DFT results

reaction of gaseous MoF6 with 7/2 SiH3Cl(g) to give solid MoSi2, 3/2 SiF4(g), 7/2 H2(g) and 7/2 HCl(g); CCSD(T) with measured sublimation enthalpies and rev-vdW-DF2's formation energy of the solid; change in enthalpy on reaction, ΔH, at 298 K: -8.67 eV
gaseous SiCl(NCO), name: chloro(isocyanato)silicon; ωB97M-V//ωB97X-D3(BJ) (remark: not checked against measurements); vertical ionization energy: 9.85 eV; adiabatic IP: 9.36 eV; E(neutral) − E(anion) with both at the neutral equilibrium geometry: 0.80 eV; EA_adiab: 1.10 eV; anion VDE: 1.33 eV
Hf-doped rutile TiO2 (1 Hf replacing Ti in 8 formula units), (001) film biaxially strained by +2%, C2 structure, indexed on the parent rutile cell with a ≤ b; r2SCAN+rVV10 (remark: not checked against measurements; functionals disagree on how polar it is; undoped rutile TiO2 comes out much too soft; includes local shifts around the defects); average Ti polar off-centering along a: 0.026 Å; average polar displacement of Ti along b: 0.026 Å; mean Ti polar displacement along the c axis: 0.000 Å
Ga vacancy containing 2 extra H near the interface of an amorphous HfO2 film on amorphous InGa3Zn2O8, 3.0 angstroms inside the InGa3Zn2O8 (amorphous) from interface 1; TASK (remark: one site in one model; the glass itself may hold the carrier; the passivant doesn't stay bonded at the defect; includes a wider rearrangement of the stack; an unsure charge correction; the same calculation in HSE06 missed its lab check); +2/-1 trap level above the valence band edge of amorphous InGa3Zn2O8: 0.91 eV